Simulation summary

monoclinic HfO2 (space group P21/c), vacancy of Hf, net spin 1 μB at charge -1 and 0 μB at charge -2, in a metastable form at charge -1 by DD-r²SCAN (remark: one charge is never the lowest (negative U); such barriers missed their lab check, and real ones can be far lower) -> classical e⁻ capture barrier (CCD curve crossing, q<sub>initial</sub> = -1) 1.44 eV, Marcus barrier for electron capture in charge state -1 0.95 eV